* non-polar orthorhombic (Pbcn) HfO2 with Ba on 6.25% of the cation sites and Ta on 12.5% of the cation sites, stress-free, one quasi-random Hf26Ta4Ba2O64 cell: HSE06 on r2SCAN+rVV10 geometries (remark: not checked against measurements) relative energy with respect to the ferroelectric Pca2_1 phase -67.6 meV per formula unit